Calculated properties

With DFT-r2SCAN, we obtain for an Au2 B2 Ca1 Na1 Pt6(0001) slab (P6/mmm, #191) (slab: large) a r²SCAN ΔE_ads(H) of -0.49 eV, a r²SCAN ΔE_ads(S) of -1.36 eV and a r²SCAN adsorption energy difference ΔE_H* − ΔE_S* of 0.86 eV.
With DFT-r2SCAN, we obtain for a Se8 Tb6 Th1(001) slab (C2/m, #12) a r²SCAN ΔE_ads(H) of -0.38 eV.
With DFT-r2SCAN, we obtain for a Cu1 Fe1 Ga2(110) slab (Fm-3m, #225) (slab: large) a r²SCAN ΔE_ads(H) of 0.01 eV.
Calculations on a C2 N3 Y2 Zr3(001) slab (I4/mmm, #139) (slab: large) with DFT-r2SCAN yield a r²SCAN ΔE_ads(H) of 0.17 eV.
Calculations on the (001) surface of Ti2CuSb3 (P-4m2) (slab: large) with DFT-r2SCAN yield a r²SCAN ΔE_ads(H) of -0.31 eV, a DFT-r2SCAN CH3 adsorption energy of 0.66 eV and an atomic hydrogen adsorption energy minus CH3 adsorption energy from the r²SCAN meta-GGA of -0.97 eV.
With DFT-r2SCAN, we obtain for the (01-12) surface of YAl2Ge2 (P-3m1) (slab: large) a r²SCAN ΔE_ads(H) of -0.45 eV, a r²SCAN ΔE_ads(N) of -0.74 eV and a r²SCAN adsorption energy difference ΔE_H* − ΔE_N* of 0.29 eV.
Calculations on a Cu6 Sn5(112) slab (C2/c, #15) (slab: large) with DFT-r2SCAN yield a r²SCAN ΔE_ads(H) of -0.10 eV, a DFT-r2SCAN CO adsorption energy of -0.94 eV and an atomic hydrogen adsorption energy minus CO adsorption energy from the r²SCAN meta-GGA of 0.84 eV.
With DFT-r2SCAN, we obtain for the (001) surface of Nb7Ir22Zn7 (C2/m) a r²SCAN ΔE_ads(H) of 0.10 eV.
Calculations on the (0001) surface of Hf8Ti16TlC16S12 (P-6m2) (slab: large) with DFT-r2SCAN yield a r²SCAN ΔE_ads(H) of -0.13 eV.
Calculations on a Be2 Cu2 Ni1(001) slab (I4/mmm, #139) (slab: large) with DFT-r2SCAN yield a r²SCAN ΔE_ads(H) of -0.38 eV, a DFT-r2SCAN CH3 adsorption energy of 0.78 eV and an atomic hydrogen adsorption energy minus CH3 adsorption energy from the r²SCAN meta-GGA of -1.16 eV.
With DFT-r2SCAN, we obtain for In4 Mg1 N6 Ni18 Sn1 (C2/m, #12) (slab: large) a r²SCAN ΔE_ads(H) of -0.48 eV.
With DFT-r2SCAN, we obtain for an Ir9 O1(010) slab (Cmcm, #63) (slab: large) a r²SCAN ΔE_ads(H) of -1.11 eV, a DFT-r2SCAN CH3 adsorption energy of 0.38 eV and an atomic hydrogen adsorption energy minus CH3 adsorption energy from the r²SCAN meta-GGA of -1.49 eV.
Calculations on a Ni1 Pd1 Sb2(10-10) slab (P-3m1, #164) (slab: large) with DFT-r2SCAN yield a r²SCAN ΔE_ads(H) of -0.14 eV, a DFT-r2SCAN CO adsorption energy of -1.09 eV and an atomic hydrogen adsorption energy minus CO adsorption energy from the r²SCAN meta-GGA of 0.95 eV.
Calculations on the (001) surface of Co2Au3Al3 (P4/mmm) (slab: large) with DFT-r2SCAN yield a r²SCAN ΔE_ads(H) of -0.01 eV, a DFT-r2SCAN CO adsorption energy of -0.64 eV and an atomic hydrogen adsorption energy minus CO adsorption energy from the r²SCAN meta-GGA of 0.63 eV.
With DFT-r2SCAN, we obtain for a Pt1 Si2(111) slab (Fm-3m, #225) (slab: large) a r²SCAN ΔE_ads(H) of -0.48 eV, a DFT-r2SCAN CO adsorption energy of -0.36 eV and an atomic hydrogen adsorption energy minus CO adsorption energy from the r²SCAN meta-GGA of -0.11 eV.
Calculations on a Cd2 Os2 Ti3(001) slab (I4/mmm, #139) (slab: large) with DFT-r2SCAN yield a r²SCAN ΔE_ads(H) of 0.35 eV.
With DFT-r2SCAN, we obtain for a C38-type MnAlGe(001) slab (slab: large) a r²SCAN ΔE_ads(H) of -0.26 eV, a r²SCAN ΔE_ads(N) of 0.39 eV and a r²SCAN adsorption energy difference ΔE_H* − ΔE_N* of -0.66 eV.
Calculations on a C5 Ta5 W2(001) slab (P4/nmm, #129) (slab: large) with DFT-r2SCAN yield a r²SCAN ΔE_ads(H) of -0.03 eV, a r²SCAN ΔE_ads(S) of -0.52 eV and a r²SCAN adsorption energy difference ΔE_H* − ΔE_S* of 0.49 eV.
With DFT-r2SCAN, we obtain for the (11-20) surface of Cu7Sn6 (R32) (slab: large) a r²SCAN ΔE_ads(H) of -0.08 eV, a DFT-r2SCAN CO adsorption energy of -0.96 eV and an atomic hydrogen adsorption energy minus CO adsorption energy from the r²SCAN meta-GGA of 0.88 eV.
With DFT-r2SCAN, we obtain for a Mo2 N6 Ti3(0001) slab (R-3m, #166) (slab: large) a r²SCAN ΔE_ads(H) of -1.39 eV, a DFT-r2SCAN OH adsorption energy of -1.24 eV and an atomic hydrogen adsorption energy minus OH adsorption energy from the r²SCAN meta-GGA of -0.15 eV.
Calculations on a C2 O2 Zr3(0001) slab (R-3m, #166) (slab: large) with DFT-r2SCAN yield a r²SCAN ΔE_ads(H) of 0.19 eV.
With DFT-r2SCAN, we obtain for the (01-12) surface of AgInS2 (R-3m) (slab: large) a r²SCAN ΔE_ads(H) of 1.01 eV, a DFT-r2SCAN OOH adsorption energy of 4.36 eV and an atomic hydrogen adsorption energy minus OOH adsorption energy from the r²SCAN meta-GGA of -3.35 eV.
Calculations on the (100) surface of Mn5Rh4Au4Si (Cmmm) (slab: large) with DFT-r2SCAN yield a r²SCAN ΔE_ads(H) of 0.19 eV, a r²SCAN ΔE_ads(O) of 2.42 eV and a r²SCAN adsorption energy difference ΔE_H* − ΔE_O* of -2.23 eV.
Calculations on Ti4N5 (I4/m) (slab: large) with DFT-r2SCAN (remark: −0.96 eV on another face) yield a r²SCAN ΔE_ads(H) of -0.68 eV.
Calculations on a Cu3 Ga4 Ge2 Ni8 Sn2(001) slab (Pm, #6) (slab: large) with DFT-r2SCAN yield a r²SCAN ΔE_ads(H) of -0.46 eV, a DFT-r2SCAN CH3 adsorption energy of 0.79 eV and an atomic hydrogen adsorption energy minus CH3 adsorption energy from the r²SCAN meta-GGA of -1.25 eV.
With DFT-r2SCAN, we obtain for a Co1 Mn1 N2(110) slab (I-42d, #122) (slab: large) a r²SCAN ΔE_ads(H) of -0.91 eV, a r²SCAN ΔE_ads(S) of -0.80 eV and a r²SCAN adsorption energy difference ΔE_H* − ΔE_S* of -0.11 eV.
Calculations on a B7 Pd36(001) slab (C2, #5) (slab: large) with DFT-r2SCAN yield a r²SCAN ΔE_ads(H) of -0.79 eV, a r²SCAN ΔE_ads(O) of 0.89 eV and a r²SCAN adsorption energy difference ΔE_H* − ΔE_O* of -1.68 eV.
Calculations on a Co6 Ga5 Zn1(11-20) slab (P-3m1, #164) (slab: large) with DFT-r2SCAN yield a r²SCAN ΔE_ads(H) of -0.57 eV, a r²SCAN ΔE_ads(Cl) of -1.42 eV and a r²SCAN adsorption energy difference ΔE_H* − ΔE_Cl* of 0.84 eV.
With DFT-r2SCAN, we obtain for a N2 Sc1 Ti1(10-14) slab (R-3m, #166) (slab: large) a r²SCAN ΔE_ads(H) of 0.42 eV.
Calculations on the (110) surface of La3Ir2O (C2/c) with DFT-r2SCAN yield a r²SCAN ΔE_ads(H) of -0.90 eV, a DFT-r2SCAN CO adsorption energy of -2.26 eV and an atomic hydrogen adsorption energy minus CO adsorption energy from the r²SCAN meta-GGA of 1.35 eV.
With DFT-r2SCAN, we obtain for the (0001) surface of Cu3In5Sn (P3m1) (slab: large) a r²SCAN ΔE_ads(H) of 0.05 eV.
Calculations on a Cu1 Nb1 Ni2(112) slab (I4/mmm, #139) (slab: large) with DFT-r2SCAN yield a r²SCAN ΔE_ads(H) of -0.95 eV, a r²SCAN ΔE_ads(N) of -1.48 eV and a r²SCAN adsorption energy difference ΔE_H* − ΔE_N* of 0.54 eV.